DFT results

## HfSi<sub>3</sub>O<sub>8</sub> [Immm, #71]
r2SCAN results
density ρ: 6.014 g/cm^3
avg. NN distance r<sub>NN</sub>: 1.804 angstrom
unit-cell parameter a: 5.682 angstrom
unit-cell edge length b: 6.021 angstrom
cell parameter along the c axis: 6.308 angstrom
average distance from Si to its 6 nearest neighbors: 1.820 angstrom

## CdMg<sub>3</sub>Se<sub>2</sub>Te<sub>2</sub> [Cmm2, #35]
PBE results
density ρ: 3.998 g/cm^3
avg. NN distance r<sub>NN</sub>: 2.678 angstrom
unit-cell parameter a: 8.895 angstrom
unit-cell edge length b: 8.908 angstrom
cell parameter along the c axis: 6.273 angstrom
average distance from Mg to its 4 nearest neighbors: 2.708 angstrom

## cubic ordered Ba<sub>0.5</sub>Sr<sub>0.5</sub>HfO<sub>3</sub> [Fm-3m]
PBE results
density ρ: 7.782 g/cm^3
avg. NN distance r<sub>NN</sub>: 2.256 angstrom
unit-cell parameter a: 8.333 angstrom
average distance from Hf to its 6 nearest neighbors: 2.083 angstrom

## K<sub>3</sub>Ba [Fm-3m, #225]
PBEsol results
density ρ: 1.556 g/cm^3
avg. NN distance r<sub>NN</sub>: 4.452 angstrom
unit-cell parameter a: 10.28 angstrom
average distance from K to its 8 nearest neighbors: 4.452 angstrom
average distance from Ba to its 8 nearest neighbors: 4.452 angstrom

## Cd<sub>2</sub>SeS [Cm, #8]
PBEsol results
density ρ: 5.290 g/cm^3
avg. NN distance r<sub>NN</sub>: 2.549 angstrom
unit-cell parameter a: 7.296 angstrom
unit-cell edge length b: 12.63 angstrom
cell parameter along the c axis: 6.863 angstrom
∠(a, c) of the conventional cell: 90.00 deg

## In<sub>6</sub>P<sub>2</sub>As<sub>3</sub>Sb [Cm, #8]
r2SCAN results
density ρ: 5.317 g/cm^3
avg. NN distance r<sub>NN</sub>: 2.613 angstrom
unit-cell parameter a: 7.469 angstrom
unit-cell edge length b: 12.94 angstrom
cell parameter along the c axis: 7.094 angstrom
∠(a, c) of the conventional cell: 90.00 deg

## In<sub>6</sub>AlGaN<sub>8</sub> [Cm, #8]
r2SCAN results
density ρ: 6.504 g/cm^3
avg. NN distance r<sub>NN</sub>: 2.022 angstrom
unit-cell parameter a: 11.15 angstrom
unit-cell edge length b: 6.890 angstrom
cell parameter along the c axis: 8.152 angstrom
∠(a, c) of the conventional cell: 133.0 deg

## NaLaHfZrO<sub>6</sub> [Cm, #8]
PBEsol results
density ρ: 6.616 g/cm^3
avg. NN distance r<sub>NN</sub>: 2.132 angstrom
unit-cell parameter a: 9.854 angstrom
unit-cell edge length b: 5.766 angstrom
cell parameter along the c axis: 5.716 angstrom
∠(a, c) of the conventional cell: 125.4 deg

## In<sub>4</sub>AlGaN<sub>6</sub> [Cm, #8]
PBE results
density ρ: 6.208 g/cm^3
avg. NN distance r<sub>NN</sub>: 2.052 angstrom
unit-cell parameter a: 18.01 angstrom
unit-cell edge length b: 3.424 angstrom
cell parameter along the c axis: 5.553 angstrom
∠(a, c) of the conventional cell: 90.05 deg

## LiI3O8 [P-4]
PBE results
density ρ: 4.558 g/cm^3
avg. NN distance r<sub>NN</sub>: 1.885 angstrom
unit-cell parameter a: 7.949 angstrom
cell parameter along the c axis: 5.946 angstrom
average distance from Li to its 4 nearest neighbors: 2.199 angstrom

## Al<sub>3</sub>GaNAs<sub>3</sub> [Cm, #8]
PBE results
density ρ: 4.136 g/cm^3
avg. NN distance r<sub>NN</sub>: 2.162 angstrom
unit-cell parameter a: 7.672 angstrom
unit-cell edge length b: 7.661 angstrom
cell parameter along the c axis: 6.551 angstrom
∠(a, c) of the conventional cell: 125.7 deg

## CsRbSe3 [Cmc21]
PBEsol results
density ρ: 4.407 g/cm^3
avg. NN distance r<sub>NN</sub>: 2.827 angstrom
unit-cell parameter a: 7.560 angstrom
unit-cell edge length b: 11.54 angstrom
cell parameter along the c axis: 7.868 angstrom
average distance from Rb to its 7 nearest neighbors: 3.551 angstrom